rutile tin(IV) oxide, indium at the tin position, at the defect's most favorable μ limit; r2SCAN with HSE06 band edges (remark: further charges may be stable); E_f(q = +1, E_F = E_VBM): 2.57 eV; E_f(q = 0, E_F = E_VBM): 2.11 eV; E_f(q = -1, E_F = E_VBM): 2.96 eV
Be2 Mg1 S3 [Cc, No. 9], antisite magnesium on the beryllium sublattice, Wyckoff position 4a (0.5, 0.24, 0.99); r2SCAN with HSE06 band edges; (1+/0) level relative to the valence band maximum: 0.07 eV; (1+/0) level's depth below the conduction band minimum: 4.04 eV
Co1 P1 Ti1 [Pnma, No. 62], neutral phosphorus vacancy, P-rich conditions; r²SCAN; formation energy before relaxation: 5.41 eV; change in total magnetization: 0.0 Bohr magnetons
(001)-oriented O8 Sr3 Ta2 surface [C2/c, No. 15], half a layer of Sr termination above O, from the bulk band edges; r²SCAN; electron affinity: 0.94 eV
(110)-oriented Be2 S1 Se1 surface [I-42d, No. 122], Be2 S1 Se1 termination above Be2 S1 Se1, from the bulk band edges; r²SCAN; electron affinity: 3.13 eV
(010)-oriented orthorhombic lanthanum yttriate surface [Pnma, No. 62], half a layer of LaO termination above O, from the bulk band edges; HSE; valence band maximum below the vacuum level: 4.54 eV
C10H8Cl2Cu2N2 [P21/c]; r2SCAN+rVV10; first-neighbor distance r(H–C): 1.08 Å; first-neighbor distance r(N–C): 1.35 Å; NN C–C separation: 1.38 Å; first-neighbor distance r(N–Cu): 1.93 Å; first-neighbor distance r(Cu–Cl): 2.29 Å
Ba1 La2 S5 Zn1 [I4/mcm, No. 140], nitrogen at the sulfur position, Wyckoff 16l, x/a = 0.15, y/b = 0.65, z/c = 0.36; HSE; (2+/1+) level relative to the valence band maximum: 0.58 eV; (2+/1+) level's depth below the conduction band minimum: 1.75 eV; (1+/1-) level relative to the valence band maximum: 0.91 eV; (1+/1-) level's depth below the conduction band minimum: 1.42 eV
ZnRh2O4 [Fd-3m], V on Rh's site, in the growth that favours it most; r2SCAN with HSE06 band edges; E_form (E_F at midgap): 0.70 eV
Bi1 Pd1 Sr1 [Pnma, No. 62], isolated Al solute atom; r2SCAN+rVV10 (remark: it replaces Bi); solution energy referenced to the solute chemical potential at saturation: 1.68 eV; ΔV: -8.2 Å³ per solute atom
(101)-oriented Hg2 Sr1 surface [Imma, No. 74], 2 Hg termination above Sr; r²SCAN; directionally averaged tensile surface stress: -0.3 N/m
Cu2MgTiS4 [I-42m], Mg on Cu's site, in the growth that favours it most; r2SCAN with HSE06 band edges (remark: further charges may be stable); E_f(q = +1, E_F = E_VBM): -0.27 eV; E_f(q = 0, E_F = E_VBM): 1.41 eV